When MgY2Rh2 (Immm) is calculated with r2SCAN+SOC, the density of states within about 0.2 eV of the Fermi energy is 0.503 states/eV per atom. We ran r2SCAN on Pb6S5Se (P-3m1) (remark: without LO-TO splitting) and found that its maximum zone-center phonon frequency (no LO-TO splitting) is 234 cm-1. When TeS2 (R-3m) is calculated with PET-OMAD-S+D3(BJ) (machine-learned potential) (remark: doubtful: it relaxed to a cell whose proportions differ from the given one's by over 8%), the V/N is 22.5 Å³ per atom. When Al4C2SSe (I-4) is calculated with r2SCAN, the a is 5.094 Å, the cell parameter along the c axis is 9.738 Å, the ρ_calc is 3.194 g/cm^3 and the ⟨d_NN⟩ is 2.079 Å.